Simulation summary

| Crystal | Symmetry | Case | Method | Remark | Average electron effective mass [m_e] |
|---|---|---|---|---|---|
| tetragonal ZrSiO4 | I41/amd, No. 141 | -0.75% biaxial strain in the (001) plane | GGA-PBEsol | doubtful | 2.75 |